layered h-GaN (constrained flat) with 6.25 cat.% Zn and charge-compensating nitrogen vacancies (2.08% of N sites), stress-free, one quasi-random Ga45Zn3N47 cell / r2SCAN+rVV10 / V/N_cation 22.28 Å^3 / axial ratio 1.404
tetragonal (P42/nmc) Hf0.25Zr0.75O2 with Ge on 6.25% of the cation sites, stress-free, one quasi-random Zr23Hf7Ge2O64 cell / r2SCAN+rVV10 / V/N_cation 33.34 Å^3
Ti:Hf0.5Zr0.5O2 in the antipolar Pbca phase, 6.25 cation% Ti, clamped to the polar phase's (001) plane at -2% biaxial strain, in its own lowest orientation, one quasi-random Hf15Zr15Ti2O64 cell / r2SCAN+rVV10 / V/N_cation 33.01 Å^3 / σin-plane, mean (+ tensile, − compressive) 0.9 GPa
wurtzite Al0.67Sc0.33N containing 16.7 at.% boron relative to total cations, (0001) film at -3% biaxial strain, one quasi-random Al24Sc16B8N48 cell, uniform polarization reversal through the layered hexagonal structure / r2SCAN+rVV10 / volume per cation site at the transition state 20.95 Å^3 / ratio of lattice constants c/a at the transition state 1.590 / calculated E_gap (at the transition state) 2.57 eV
antipolar o-ZrO2 (Pbca), clamped to the polar phase's (001) plane at +2% biaxial strain, in its own lowest orientation / r2SCAN+rVV10 / V/N_cation 34.35 Å^3 / σin-plane, mean (+ tensile, − compressive) 7.4 GPa
wurtzite-type AlN with zinc substituted on 16.7% and silicon on 16.7% of the cation sites, (0001) film at +1% biaxial strain, one quasi-random Al32Zn8Si8N48 cell / r2SCAN+rVV10 / V/N_cation 21.07 Å^3 / axial ratio 1.588 / ū (cell-averaged internal parameter) 0.3818 / σin-plane, mean (+ tensile, − compressive) 4.4 GPa
polar orthorhombic (Pca2_1) HfO2, Gd on 6.25% of cation sites, Sc on 6.25% of cation sites, compensating O vacancies on 3.12% of O sites, stress-free, one quasi-random Hf28Gd2Sc2O62 cell, lowest unconstrained path found for polarization reversal in 32 formula units / r2SCAN+rVV10 (remark: 4f levels left out) / volume per cation site at the transition state 33.33 Å^3 / calculated E_gap (at the transition state) 4.75 eV
wurtzite Al0.67Sc0.33N containing 16.7 at.% lanthanum relative to total cations, (0001) film at -1% biaxial strain, one quasi-random Al24Sc16La8N48 cell, lowest unconstrained path found for polarization reversal in 48 formula units / r2SCAN+rVV10 / volume per cation site at the transition state 26.18 Å^3 / ratio of lattice constants c/a at the transition state 1.562 / calculated E_gap (at the transition state) 2.59 eV
t-phase Hf0.5Zr0.5O2 (P42/nmc) with 18.8% Sc (cation-site basis) and 4.69% compensating O vacancies (O-site basis), stress-free, one quasi-random Hf13Zr13Sc6O61 cell / r2SCAN+rVV10 (remark: the tetragonal cell is distorted, and is tetragonal only on average; nearer to cubic than to tetragonal) / V/N_cation 32.78 Å^3
t-phase Hf0.5Zr0.5O2 (P42/nmc) with 6.25% Y (cation-site basis) and 1.56% compensating O vacancies (O-site basis), clamped to the polar phase's (001) plane at +2% biaxial strain, in its own lowest orientation, one quasi-random Hf15Zr15Y2O63 cell / r2SCAN+rVV10 (remark: the tetragonal cell is distorted, and is tetragonal only on average) / V/N_cation 35.22 Å^3 / σin-plane, mean (+ tensile, − compressive) 0.1 GPa
wurtzite AlN with Y on 16.7% of the cation sites, (0001) film at 0% biaxial strain, one quasi-random Al40Y8N48 cell / r2SCAN+rVV10 / V/N_cation 22.84 Å^3 / axial ratio 1.574 / ū (cell-averaged internal parameter) 0.3868 / σin-plane, mean (+ tensile, − compressive) 0.0 GPa
N-substituted o-Hf0.5Zr0.5O2 (Pca2₁, polar) with N on 6.25% of anion sites and compensating vacancies on 3.12% of O sites, stress-free, one quasi-random Hf16Zr16O58N4 cell, uniform polarization reversal with the polar and spacer layers swapping roles / r2SCAN+rVV10 / volume per cation site at the transition state 33.71 Å^3 / calculated E_gap (at the transition state) 3.45 eV
zinc-blende Al0.67Sc0.33N co-doped with 8.33% Ca on the cation sublattice and 8.33% O on the anion sublattice, stress-free, one quasi-random Al28Sc16Ca4N44O4 cell / r2SCAN+rVV10 / V/N_cation 24.20 Å^3
wurtzite GaN doped with Sc (41.7% of all cation sites), with the dopants restricted to alternating c-planes, stress-free, Ga28Sc20N48 cell / r2SCAN+rVV10 / V/N_cation 25.08 Å^3 / axial ratio 1.574 / ū (cell-averaged internal parameter) 0.3862
layered hexagonal (held flat) GaN with In on 41.7% of the cation sites, stress-free, one quasi-random Ga28In20N48 cell / r2SCAN+rVV10 / V/N_cation 25.31 Å^3 / axial ratio 1.390
wurtzite AlN containing 16.7 at.% boron relative to total cations, (0001) film at -2% biaxial strain, one quasi-random Al40B8N48 cell / r2SCAN+rVV10 / V/N_cation 18.57 Å^3 / axial ratio 1.657 / ū (cell-averaged internal parameter) 0.3772 / σin-plane, mean (+ tensile, − compressive) -11.2 GPa